First-principles data

the gas-phase reaction TiCp(OiPr)3 → TiCp(OiPr)2 + OiPr; r²SCAN-D4//PBE0-D3(BJ) (remark: not checked against measurements); DH_298 (bond dissociation enthalpy): 365.7 kJ/mol
gas-phase reaction LaCp3(OH2) → LaCp3 + H2O; ωB97M(2)//PBE0-D3(BJ) (remark: not checked against measurements); DH_298 (bond dissociation enthalpy): 55.7 kJ/mol
gas-phase reaction TiEt2 → TiEt + Et; CCSD(T)//PBE0-D3(BJ) (remark: a ground state's spin is unsure); DH_298 (bond dissociation enthalpy): 259.8 kJ/mol
gas-phase reaction B(OMe)3 → B(OMe)2 + OMe; ωB97M-V//PBE0-D3(BJ) (remark: not checked against measurements); DH_298 (bond dissociation enthalpy): 564.3 kJ/mol; Gibbs energy change on reaction at 298 K and 1 bar: 510 kJ/mol; Gibbs energy change on reaction at 500 K and 1 bar: 471 kJ/mol; Gibbs energy change on reaction at 700 K and 1 bar: 432 kJ/mol
gas-phase reaction InMe2(NC4H8) → InMe2 + NC4H8, NC4H8: pyrrolidino; CCSD(T)//PBE0-D3(BJ) (remark: not checked against measurements); DH_298 (bond dissociation enthalpy): 266.5 kJ/mol
gas-phase reaction CrCl4 → CrCl3 + Cl; PBE0-D3(BJ); DH_298 (bond dissociation enthalpy): 234.5 kJ/mol; reaction entropy at 298 K and 1 bar: 146 J/(mol K)
gas-phase reaction ZrEtCl3 → ZrCl3 + Et; CCSD(T)//PBE0-D3(BJ) (remark: not checked against measurements); DH_298 (bond dissociation enthalpy): 275.6 kJ/mol
gas-phase reaction AsMe2(SH) → AsMe2 + SH; ωB97M-V//PBE0-D3(BJ) (remark: not checked against measurements); DH_298 (bond dissociation enthalpy): 269.5 kJ/mol; Gibbs energy change on reaction at 298 K and 1 bar: 225 kJ/mol; Gibbs energy change on reaction at 500 K and 1 bar: 195 kJ/mol; Gibbs energy change on reaction at 700 K and 1 bar: 165 kJ/mol